H2O2* on Ni(111) | optB88-vdW//rev-vdW-DF2 (remark: the same calculation in rev-vdW-DF2 missed its lab check) | adsorption energy (negative if bound): -0.60 eV | formation energy (against H2O(g) and H2(g)): 2.80 eV
Si2Cl6 adsorbate on the Co/Si-terminated CoSi(100) facet | optB88-vdW//rev-vdW-DF2 (remark: the same calculation in rev-vdW-DF2 missed its lab check; some starts fell apart, so it may be short-lived) | adsorption energy (negative if bound): -1.77 eV | formation energy (against HCl(g), SiH4(g) and H2(g)): -6.69 eV
BuSH adsorbed on TiN(111), with a full layer of NH in the places of the next N, coverage 1.08 per nm², intact | r2SCAN+rVV10 (remark: not checked against measurements; an idealized termination) | adsorption energy (negative if bound): -0.61 eV
phenol adsorbed on Ru(0001), with a full layer of H in fcc hollows, coverage 0.99 per nm², intact | vdW-DF2 (remark: not checked against measurements) | adsorption energy (negative if bound): -0.52 eV
RuCp2 adsorbed on bare In0.5Ga0.5As(110), coverage 0.69 per nm², intact | ωB97M-V//r2SCAN+rVV10 (remark: the same calculation in r2SCAN+rVV10 missed its lab check; the alloy is an ordered stand-in) | adsorption energy (negative if bound): -0.88 eV
OH on bare θ-phase TaN(0001) terminating in Ta, coverage 1.12 per nm², intact | r2SCAN+rVV10 (remark: this method missed its lab check; the surface is metastable, as it has a lower form; at best metastable, as a reacted form is lower in r2SCAN+rVV10) | adsorption energy (negative if bound): -5.70 eV
HBr/OH:4H-SiC(0001), with each top-layer Si bonded to a single OH, coverage 1.02 per nm², intact | ωB97M-V//r2SCAN+rVV10 (remark: not checked against measurements; an idealized termination) | adsorption energy (negative if bound): -0.27 eV
OH adsorbed on α-cristobalite SiO2(101) with 2.4 OSiMe3 and 2.4 OH per nm², coverage 0.61 per nm², intact | HSE06-D3//r2SCAN+rVV10 (remark: not checked against measurements; one of several forms of this termination; at best metastable, as a reacted form is lower in r2SCAN+rVV10) | adsorption energy (negative if bound): -0.56 eV
CHF3 adsorbed on hydroxylated m-HfO2(-111), 2.3 terminal + 2.3 bridging OH nm⁻², coverage 0.76 per nm², intact | r2SCAN+rVV10 (remark: not checked against measurements) | adsorption energy (negative if bound): -0.68 eV
AlCl3 adsorbed on the Mo(110)(2×1)-O surface with O in threefold hollows at 1/2 ML, coverage 0.89 per nm², intact | vdW-DF2 (remark: not checked against measurements; counts from the monomer, though the vapour can be largely dimers; at best metastable, as a reacted form is lower in r2SCAN+rVV10) | adsorption energy (negative if bound): -1.67 eV
NH3 adsorbed on Si-terminated hexagonal MoSi2(10-11) | RPBE//rev-vdW-DF2 (remark: the same calculation in rev-vdW-DF2 missed its lab check) | adsorption energy (negative if bound): -0.49 eV
NH3 on fluorinated cubic bixbyite In2O3(111) at 10.1 F nm⁻², coverage 0.56 per nm², intact | HSE06-D3//r2SCAN+rVV10 (remark: not checked against measurements; one of several forms of this termination; a bond of the surface opens) | adsorption energy (negative if bound): -1.77 eV